r²SCAN run on amorphous indium-gallium oxide (3:1 In:Ga), In atom (bonded to 6 O; 3.46 Å from the defect) at interstitial H (charge -1; as a hydroxyl; nearest metals In at 2.6 Å, In at 2.6 Å, In at 3.2 Å, Ga at 3.2 Å and In at 3.3 Å) (remark: not checked against measurements; a learned potential made the glass; it may ionize in a larger cell; metals trap two of the electrons, and in HSE06 such forms are almost never as stable as charge +1; without the cell's charged background, about 0.2 eV higher per unit of positive charge; with the core hole its sign may differ) finished: In 1s XPS binding energy shift (initial-state approximation) referenced to the mean of all In sites in the defect-free film = -0.23 eV, initial-state chemical shift of the In 1s XPS binding energy from the same atom's defect-free value = 0.05 eV
r²SCAN run on amorphous indium-gallium oxide (1:1 In:Ga), In atom (bonded to 5 O and 1 H; to 6 O without the defect; 1.96 Å from the defect) at an O vacancy holding one H (charge +1; as H on metal; the missing O was bonded to 3 In and 1 Ga; nearest metals Ga at 1.9 Å, In at 2.2 Å, In at 2.5 Å, In at 2.8 Å and In at 3.2 Å) (remark: not checked against measurements; a learned potential made the glass; without the cell's charged background, about 0.2 eV higher per unit of positive charge; with the core hole its sign may differ) finished: In 1s XPS binding energy shift (initial-state approximation) referenced to the mean of all In sites in the defect-free film = 0.02 eV, initial-state chemical shift of the In 1s XPS binding energy from the same atom's defect-free value = 0.45 eV
r²SCAN run on low-density amorphous InGaZnO4 (5.53 g/cm³), In atom (bonded to 6 O; 2.87 Å from the defect) at interstitial H (charge +1; as a hydroxyl; nearest metals Zn at 2.3 Å, Ga at 2.5 Å, In at 2.6 Å, Zn at 2.8 Å and In at 2.9 Å) (remark: not checked against measurements; a learned potential made the glass; without the cell's charged background, about 0.2 eV higher per unit of positive charge; with the core hole its sign may differ) finished: In 1s XPS binding energy shift (initial-state approximation) referenced to the mean of all In sites in the defect-free film = 0.23 eV, initial-state chemical shift of the In 1s XPS binding energy from the same atom's defect-free value = 0.39 eV
r²SCAN run on amorphous In2O3 (a-In2O3), In atom (bonded to 5 O; 3.59 Å from the defect) at an O vacancy holding two H (charge 0; as two H on metals; the missing O was bonded to 4 In; nearest metals In at 2.0 Å, In at 2.1 Å, In at 2.9 Å, In at 3.2 Å and In at 3.6 Å) (remark: not checked against measurements; a learned potential made the glass; the structure isn't a minimum in HSE06; with the core hole its sign may differ) finished: In 1s XPS binding energy shift (initial-state approximation) referenced to the mean of all In sites in the defect-free film = -0.26 eV, initial-state chemical shift of the In 1s XPS binding energy from the same atom's defect-free value = -0.26 eV